Pb3SnS3Se (space group R3m) was studied in SCAN0, where its computed band gap E_g equals 0.97 eV. Within r²SCAN, cubic diamond (carbon) (under uniaxial strain of +2.4% in the [111] direction) is found to have a computed minimum direct energy gap of 5.234 eV. In the lab, unstrained C (diamond, Fd-3m) shows a smallest direct gap of 7.02 eV (single crystal, 295 K, reflectance). Au2KCs3P2 (space group Pm) was studied in GGA-PBEsol, where its Debye temperature from elastic constants equals 116.0 K. Ga2CuCo (space group I-4m2) was studied in MACE-MPA-0 (machine-learned potential), where its ΔE_f equals -0.14 eV/atom. Within r²SCAN+D3(BJ), AgNCO (space group Cmcm) (remark: without LO-TO splitting) is found to have an ω_max(Γ) of 2182 cm⁻¹. Within SevenNet-l3i5 (machine-learned potential), LiPbNO (space group R3m) is found to have a C44 of 17.68 GPa, a polycrystalline Poisson's ratio ν (Hill average) of 0.326, a v_L (polycrystal) of 3.774 km s⁻¹, a v_t (polycrystal) of 1.919 km s⁻¹ and a Debye temperature from elastic constants of 258.0 K. CsRbCdSnCl6 (space group R3) was studied in DD-r²SCANH, where its computed band gap E_g equals 3.97 eV. Within PET-OMAD-S (machine-learned potential), Al4GaN2As3 (space group I-4m2) is found to have a volume per atom of 16.9 Å³ per atom. dizirconium silicide (space group P-62m) was studied in optB86b-vdW, where its average DOS within approximately ±0.2 eV of the Fermi level equals 0.792 states/eV per atom. Within HSE, NiMo (space group Pmma) (applied [001]–[100] shear of +4.5%) (remark: without LO-TO splitting) is found to have an ω_max(Γ) of 267 cm⁻¹. Within optB88-vdW, Pt2Al (space group Fm-3m) is found to have an average DOS within approximately ±0.2 eV of the Fermi level of 0.314 states/eV per atom and an avg. Fermi velocity v_F of 9.600 10⁵ m/s. Within MN15-L, LiSrZnF6 (space group P312) (+1.5% biaxial strain in the (0001) plane, other dimensions held) is found to have an average DOS within approximately ±0.2 eV of the Fermi level of 1.033 states/eV per atom. InGaAl2N4 (space group I-4) (-1.5% biaxial strain in the (001) plane) was studied in r²SCAN, where its volume per atom equals 11.6 Å³ per atom. Within r²SCAN50, MoNaLiO4 (space group I-4) is found to have a computed minimum direct energy gap of 9.524 eV. Within r²SCAN+SOC, AuGeAs2 (space group C2/m) (+3% biaxial strain parallel to (100)) is found to have a volume per atom of 21.2 Å³ per atom. Within LDA, Co4NiTa (space group F-43m) is found to have a net magnetization of 0.62 μB per atom. Within GGA-PBEsol, ordered Al0.6Ga0.4As (space group Imm2) is found to have a lowest zone-center optical phonon frequency (negative if imaginary) of 62.55 cm⁻¹. Within rVV10, B19 PtV (space group Pmma) (under uniaxial strain of +1.5% in the [001] direction) is found to have a computed band gap E_g of 0.00 eV. Within MACE-MPA-0 (machine-learned potential), Z-phase TaCrN (space group P4/nmm) is found to have a modulus of rigidity (Hill average) of 122.4 GPa, an aggregate Young's modulus Y (VRH) of 318.6 GPa, a C11 of 501.4 GPa, a C12 of 230.8 GPa, a C13 of 167.7 GPa and a C33 of 339.3 GPa. Within PET-OMAD-S (machine-learned potential), Zn2Cd2SSe3 (space group P3m1) is found to have a lowest zone-center optical phonon frequency (negative if imaginary) of 28.78 cm⁻¹, a Tr(κ_L)/3 at 300 K of 5.031 W/(m K), an in-plane (⊥ c) lattice thermal conductivity at 300 K of 5.713 W/(m K), a lattice thermal conductivity in the c direction at 300 K of 3.667 W/(m K) and an isotopically pure lattice thermal conductivity κ_pure at 300 K, averaged over x, y and z of 5.197 W/(m K). Within r²SCAN, AuCaAs (space group P-6m2) is found to have a lowest zone-center optical phonon frequency (negative if imaginary) of 29.04 cm⁻¹. AlAgSc2 (space group P4/mmm) was studied in r²SCAN, where its volumetric mass density equals 4.731 g/cm3, its nearest-neighbor distance averaged over all atoms equals 2.947 Å, its a-axis lattice constant equals 3.330 Å, its lattice constant c equals 7.113 Å and its avg. NN distance at the Ag site (8 neighbors) equals 2.943 Å. Bi2Se2IBr (space group Pm) (under uniaxial strain of +2.4% in the [001] direction) was studied in rVV10, where its volume per atom equals 34.5 Å³ per atom. Within LDA, Cu4Ni (space group I4/m) (+2.4% biaxial strain parallel to (001)) is found to have an average DOS within approximately ±0.2 eV of the Fermi level of 0.434 states/eV per atom, a total energy per atom referenced to zero strain of 5.458 meV per atom and a mean biaxial stress (tension positive) of 3.103 GPa.